r²SCAN run on Ag3P11 (space group Cm), +2% biaxial strain in the (100) plane finished: out-of-plane strain normal to (100) = -0.957 %
HSE06+D3 run on selenium dioxide (space group No. 26), -1.5% (100) biaxial strain finished: out-of-plane strain normal to (100) = 0.139 %
r²SCAN run on Sr2WO4 (space group I4/mmm), +1% biaxial strain in the (100) plane finished: out-of-plane strain normal to (100) = -0.881 %